r²SCAN run on amorphous InGaZnO₄ with a low mass density of 5.24 g cm⁻³, In atom (bonded to 4 O; to 5 O without the defect; 3.97 Å from the defect) at interstitial H (charge -1; as H on metal; nearest metals In at 1.7 Å, Ga at 2.7 Å, Zn at 3.0 Å, Zn at 3.3 Å and Ga at 3.5 Å) (remark: such values missed their lab check, which had only other elements; a learned potential made the glass; usually not the lowest form at this charge) finished: quadrupole coupling C_Q of ¹¹⁵In = -159 MHz, field-gradient asymmetry η = 0.70